DFT results

formula & symmetry & system & functional & remark & result \\
\hline
Fe2CoPtB2 & Pma2 & - & r2SCAN+rVV10 & doubtful: it includes the strain energy of another functional's geometry & formation energy from the elements -0.16 eV/atom \\
CuAlCr4S8 & F-43m & ε_biax = +0.5% in the (111) plane & MACE-MPA-0 (machine-learned potential) & - & strain energy per atom 0.460 meV per atom; half-trace of the in-plane stress tensor (compression negative) 0.831 GPa \\
MoVS4 & P-6m2 & under 1 GPa pressure & vdW-DF-cx & - & atomic volume 16.9 Å^3/atom \\
AgInSn & I4mm & - & PBE & doubtful: it includes the strain energy of another functional's geometry & formation energy from the elements 0.06 eV/atom \\
NbMoS3Se & P3m1 & at 2 GPa & r2SCAN & - & computed band gap 0.00 eV \\
NaLiNb2O6 & R3 & ε_biax = +0.75% in the (11-20) plane & PBEsol & - & unit-cell edge length c 13.90 Å; volumetric mass density 4.516 g/cm^3; nearest-neighbor distance averaged over all atoms 1.955 Å; smallest first-neighbour distance of niobium 1.878 Å; d_max from Nb to its first coordination shell 2.137 Å; strain perpendicular to the (11-20) plane -0.477 % \\
Ti3PtSi4 & Pm & -1% uniaxial strain along [001] & PBEsol & - & computed band gap 0.00 eV \\
purple plague (AuAl2) & Fm-3m & - & LDA & - & lowest optical-branch frequency at the BZ center (negative for an imaginary mode) 235.1 cm^-1 \\
In7GaGeSe7 & P3m1 & - & vdW-DF-C09 & - & average DOS within approximately ±0.4 eV of the Fermi level 0.145 states/eV per atom \\
AsI3 & R-3 & - & LDA & - & me* 0.65 m_0 \\
CaSnZr2O6 & P4/mmm & - & PBE & doubtful & me* 0.72 m_0 \\
GaAlAs2 & Cm & - & GFN1-xTB (tight binding) & - & energy relative to the Cm ordering 3.320 meV per atom \\